DFT results

Q: What does r2SCAN give for Co6 Ge1 W1 (#225)?
A: The atomic volume is 11.4 A^3/atom.

Q: What does r2SCAN+rVV10 give for As2 Au2 Ba1 Sr1 (#58)?
A: The atomic volume is 25.7 A^3/atom.

Q: What does r2SCAN give for Mn3 P2 (#155)?
A: The atomic volume is 17.9 A^3/atom.

Task: estimate the r2SCAN result for Ru1 Sc1 Sn2 (#64).
Answer: atomic volume 21.8 A^3/atom

Task: estimate the r2SCAN result for Fe1 Ni2 Si3 V3 (#38).
Answer: atomic volume 12.2 A^3/atom

Task: estimate the r2SCAN result for Au2 Hf2 O5 (#5).
Answer: atomic volume 14.0 A^3/atom

Q: What does r2SCAN give for Sc3Ge2 (I4/mcm)?
A: The atomic volume is 19.8 A^3/atom.

Task: estimate the r2SCAN+rVV10 result for Ni3 P3 V1 (#61).
Answer: atomic volume 12.2 A^3/atom